Q: What does rSCAN give for LiCo$_3$Fe$_3$Si$_2$Ge$_2$ [R3m] (remark: doubtful: it includes the strain energy of another functional's geometry)?
A: The ΔE$_{mix}$ vs. R3m LiCo$_3$Fe$_3$Ge$_4$ and R3m LiCo$_3$Fe$_3$Si$_4$ is 7.59 meV per atom.